First-principles data

r2SCAN+rVV10 gives a non-defective Si-O bond near the interface of a nitrided SiO2 layer on Si(001) (0.9 Å into the amorphous SiO2 from interface 1, total charge 0, reaction: among the atoms of Si-O + H2O, a step that breaks O-H and forms Si-O and O-H) (remark: one path at one site in one model; the reactants have a lower arrangement; not checked against measurements) an initial-state energy relative to the isolated neutral site and gas-phase H2O of -0.34 eV.